First-principles data

## D023 zirconium trialuminide (space group No. 139), +3% equibiaxial strain in (001)
r2SCAN results
a-axis lattice constant: 4.118 Å
unit cell dimension c: 16.99 Å
density: 3.970 g/cm³
mean NN distance: 2.893 Å
distance from zirconium to the closest atom in its first coordination shell: 2.874 Å
maximum first-shell bond length around zirconium: 3.044 Å
experimental value: unstrained ZrAl3 (tetragonal, I4/mmm): a = 4.014, c = 17.32 Å, density 4.1 g/cm³

## MgNiO₂ (space group No. 166), +2.4% equibiaxial strain in (0001)
PBEsol results
a-axis lattice constant: 3.051 Å
unit cell dimension c: 13.90 Å
density: 5.112 g/cm³
mean NN distance: 2.106 Å
distance from nickel to the closest atom in its first coordination shell: 2.105 Å
maximum first-shell bond length around nickel: 2.105 Å

## Gd₂Ni₁₇Si₉ (space group No. 69)
PBE+U results
a-axis lattice constant: 10.82 Å
b-axis lattice constant: 11.25 Å
unit cell dimension c: 11.41 Å

## HgZn₃S₃Te (space group No. 8)
PBEsol results
a-axis lattice constant: 14.93 Å
b-axis lattice constant: 3.958 Å
unit cell dimension c: 6.894 Å
density: 5.689 g/cm³
mean NN distance: 2.406 Å
angle between the a and c axes of the conventional cell: 117.2 degrees

## InGa₂Al₃N₆ (space group No. 156), -1.6% equibiaxial strain in (11-20)
PBEsol results
a-axis lattice constant: 3.170 Å
unit cell dimension c: 15.39 Å
density: 5.125 g/cm³
mean NN distance: 1.910 Å
distance from nitrogen to the closest atom in its first coordination shell: 1.858 Å
maximum first-shell bond length around nitrogen: 2.154 Å

## Pb2SnTiO6 (space group Pmm2)
PBE results
a-axis lattice constant: 4.034 Å
b-axis lattice constant: 8.002 Å
unit cell dimension c: 4.278 Å
density: 8.140 g/cm³
mean NN distance: 2.065 Å

## Sc₂In₃Al₂N₇ (space group No. 160)
r2SCAN results
a-axis lattice constant: 3.155 Å
unit cell dimension c: 53.98 Å
density: 6.279 g/cm³
mean NN distance: 2.197 Å
distance from aluminum to the closest atom in its first coordination shell: 2.125 Å
maximum first-shell bond length around aluminum: 2.140 Å

## Li₂TaNbO₆ (space group No. 146), +1.6% [0001] uniaxial strain
PBE results
a-axis lattice constant: 5.168 Å
unit cell dimension c: 14.18 Å
density: 5.828 g/cm³
mean NN distance: 1.939 Å
distance from tantalum to the closest atom in its first coordination shell: 1.910 Å
maximum first-shell bond length around tantalum: 2.128 Å